Simulation summary

## methyl-terminated amorphous SiO₂ with residual OH (2.8 Si-CH₃ and 1.4 OH per nm²), a model of SiOCH, reaction O-H* + HfCpCl3 → O-HfCl3* + CpH (HfCpCl3 = trichloro(cyclopentadienyl)hafnium), 1.45 nm² of surface per supercell
r2SCAN+rVV10 results
remark: one patch of a glass that a learned potential made; the slab may have a lower form
q_Bader of the reacting O atom at the transition state: -1.48 e
q_Bader of the reacting H atom at the transition state: 0.44 e
q_Bader of the reacting Hf atom at the transition state: 2.46 e

## amorphous HfO₂ surface bearing 6.7 OH groups per nm², reaction O-H* + HfCl4 → O-HfCl3* + HCl at a full inhibitor layer of butanethiol (bound by BuSH + OH* → C4H9S* + H2O; 3.3 per nm²), less one molecule per cell,, 1.19 nm² of surface per supercell
r2SCAN+rVV10 results
remark: an unconfirmed saddle; one patch of a glass that a learned potential made
q_Bader of the reacting O atom at the transition state: -1.26 e
q_Bader of the reacting H atom at the transition state: 0.45 e
q_Bader of the reacting Hf atom at the transition state: 2.47 e
q_Bader of the reacting Cl atom at the transition state: -0.51 e